## alpha-cristobalite SiO2 (101) surface carrying 4.9 × 10¹⁴ single silanols/cm², band of the O-H stretch of weakly hydrogen-bonded OH bonded to Si (one mode per cell) at the reacting site after the step O-SiMe3* + AlMe2(OiPr) → O-AlMe(OiPr)* + SiMe4 (earlier: SiMe3(NMe2) binds at O-H and loses NMe2 as HNMe2), computational cell 1.6 nm² in area
PBEsol results
remark: the product may have lower forms
average interatomic distance in the bonds that stretch: 0.988 angstrom